First-principles data

Within BEEF-vdW, the H interstitial in zirconium digermanide (ZrGe2) (Cmcm) is found to have a single-atom hydrogen binding energy in the host of -1.17 eV, a V(host + one H atom) − V(host) of 5.0 Å^3 and a difference in total cell magnetic moment (with minus without one interstitial H atom) of 0.00 Bohr magnetons.
Within r²SCAN, MgCdTe2 (R3m) is found to have an atomic volume of 34.5 Å3/atom.
Within VASP (PBEsol with hybrid band edges), 550 °C-annealed GaP with an InP content of 20% and magnesium doping of 10^17 cm⁻³ (growth conditions: 850 °C, anion share 0.5, 10^−1 bar hydrogen) is found to have a log₁₀ of the hole density in cm⁻³ of 16.98, an acceptor level EA of 0.0380 eV, a log₁₀ of the charge carried by compensating defects in e per cm³ of 13.63 and a supersaturation in energy terms of -0.419 eV.
ThCr2Si2-type Co2ScSi2 was studied in r²SCAN, where its atomic volume equals 13.4 Å3/atom.
Tl2CdCl4 (thallium cadmium chloride) (Fd-3m) was studied in r2SCAN+rVV10, where its total magnetic moment per atom equals 0.00 μ_B/atom.
Within DD-RSH-CAM with spin-orbit coupling, Li2CdCl4 (lithium cadmium chloride) (Imma) is found to have a calculated DD-RSH-CAM minimum direct gap minus fundamental gap of 0.00 eV.
Mg2ScAlO5 (magnesium scandium aluminum oxide) (P6_3/mmc) was studied in G0W0 with the Bethe-Salpeter equation (from r2SCAN), where its calculated optical band gap (G0W0-BSE) equals 5.91 eV, its lowest G₀W₀-BSE excitation energy at Q = 0 equals 5.91 eV and its calculated excitonic binding energy entering the optical bandgap equals 0.58 eV.
LiAlSnSe4 (I-4) was studied in r2SCAN+rVV10, where its crystallographic density Dx equals 4.27 g cm⁻³ and its atomization energy per atom equals 3.68 eV/atom.